Simulation summary

RPBE//rev-vdW-DF2 gives the reaction CH4* → CH3* + H* on Ru(0001) precovered with 5.9 I per nm² (1.02 nm² cell) (remark: the reactant is unbound in this method, so this means little) an Ea from the adsorbed reactant of 1.21 eV.

rev-vdW-DF2 predicts that the reaction AlCpCl2* → AlCpCl* + Cl* on Al/Ni-terminated NiAl(110) (remark: this method missed its lab check) has an Ea from the adsorbed reactant of 0.34 eV and a TS energy vs. gas-phase reactant of -1.33 eV.

optB88-vdW//rev-vdW-DF2 predicts that CCHCHCHC(a) → CHCHCHC(a) + C(a) on TiAl(110) (γ phase, Al-terminated) (remark: the same calculation in rev-vdW-DF2 missed its lab check) has an Ea from the adsorbed reactant of 1.56 eV.

optB88-vdW//rev-vdW-DF2 predicts that the bond scission of adsorbed CH₃CN that gives CH₃C* and N* on iridium (111) (remark: the same calculation in rev-vdW-DF2 missed its lab check) has an Ea from the adsorbed reactant of 0.98 eV and a TS energy vs. gas-phase reactant of -0.25 eV.

rev-vdW-DF2 gives the scission of surface-bound OH into adsorbed H and O on the Si-terminated (011) plane of PtSi (Miller indices referred to axes with b < a < c) (remark: this method missed its lab check) an Ea from the adsorbed reactant of 1.55 eV.

optB88-vdW//rev-vdW-DF2 gives the bond-breaking step that turns adsorbed CH₂NCCH into adsorbed CH₂NCC plus hydrogen adatom on Ni/Si-terminated NiSi(111) (remark: the same calculation in rev-vdW-DF2 missed its lab check; the surface itself rearranges; the barrier may be too low, as DFT didn't follow the whole path) an Ea from the adsorbed reactant of 1.69 eV and a TS energy vs. gas-phase reactant of -1.93 eV.

r2SCAN+rVV10//rev-vdW-DF2 gives CH₃NH* → CH₃* + NH* on the N-terminated ε-TaN(101̄1) surface (remark: the same calculation in rev-vdW-DF2 missed its lab check) an Ea from the adsorbed reactant of 1.38 eV.

r2SCAN+rVV10//rev-vdW-DF2 gives the reaction cyclo[C(CH3)(O)CHCHCHCH]* → (MeCp)* + O* on Rh(211) (remark: the same calculation in rev-vdW-DF2 missed its lab check; the slab's lower magnetic state isn't used) an Ea from the adsorbed reactant of 0.41 eV.

rev-vdW-DF2 predicts that the reaction Al(N(CH3)2)(Cp)* → Al(N(CH3)2)* + (Cp)* on Al-terminated Al3Ta(110) (remark: this method missed its lab check) has an Ea from the adsorbed reactant of 1.28 eV.

optB88-vdW//rev-vdW-DF2 gives the reaction MoO2Br2* → MoO2Br* + Br* on Mo(110) precovered with 3.6 C2H5 per nm² (1.12 nm² cell) (remark: the same calculation in rev-vdW-DF2 missed its lab check on clean surfaces' barriers; the layer rearranges into a higher form than its reference, and a lower one may exist; the barrier may be too high, as the path starts above the reactants' lowest state; the saddle has no imaginary mode on a rigid slab) an Ea from the adsorbed reactant of 0.80 eV.

r2SCAN+rVV10//rev-vdW-DF2 predicts that C₂H₂* → 2 CH* on Cu(111) (remark: the same calculation in rev-vdW-DF2 missed its lab check; the saddle has no imaginary mode on a rigid slab) has an Ea from the adsorbed reactant of 2.15 eV and a TS energy vs. gas-phase reactant of 0.24 eV.

r2SCAN+rVV10//rev-vdW-DF2 predicts that the reaction PF3* → PF2* + F* on Si-terminated CoSi2(111) (remark: the same calculation in rev-vdW-DF2 missed its lab check) has an Ea from the adsorbed reactant of 1.09 eV and a TS energy vs. gas-phase reactant of -0.60 eV.

RPBE//rev-vdW-DF2 predicts that the dissociation of adsorbed cyclo[CH(SiCl₂)CHCHCHCH] into adsorbed Cp and SiCl₂ on the Si-terminated C49-TiSi₂(021) surface (lattice parameters a < c < b) has an Ea from the adsorbed reactant of 0.75 eV.

rev-vdW-DF2 gives the decomposition of MoOCl₂* into MoCl₂* and O* over the Mo/Si-terminated (110) facet of MoSi₂ in its tetragonal phase (remark: this method missed its lab check) an Ea from the adsorbed reactant of 0.79 eV.

r2SCAN+rVV10//rev-vdW-DF2 gives the bond-breaking step that turns adsorbed TiHF into adsorbed TiH plus fluorine adatom on N/Ti-terminated TiN(100) (remark: the same calculation in rev-vdW-DF2 missed its lab check) an Ea from the adsorbed reactant of 1.63 eV.

RPBE//rev-vdW-DF2 gives the bond scission of adsorbed COH that gives CO* and H* on cobalt (0001) an Ea from the adsorbed reactant of 1.10 eV.